First-principles data

MACE-MPA-0 (machine-learned potential) run on MnKCl₃ [P2₁/m, #11] (remark: not the ground state) finished: atomic volume = 32.3 A^3/atom
hybrid DFT (HSE06) run on ZnHgMg₂Te₄ [P4̄m2, #115], Li dopant on a Hg site (LiHg), 1 in 4 (remark: doubtful: the moment doesn't fit the electron count, so bands are partly filled on this k-mesh) finished: theoretical largest gap near EF = 1.906 eV, theoretical E_gap (HOMO-LUMO) = 0.000 eV, total spin moment per cell = 0.513 μB, largest on-site spin moment = 0.090 μB
MACE-MPA-0 (machine-learned potential) run on PbSeO4 [P21/c], neutral Pb vacancy, 24-atom cell, from the pure elements finished: formation energy E_f = 5.99 eV
hybrid DFT (HSE06) run on ScGe [C2/c, #15] finished: electronic density of states near the Fermi level (within about 0.4 eV) = 0.390 states/eV per atom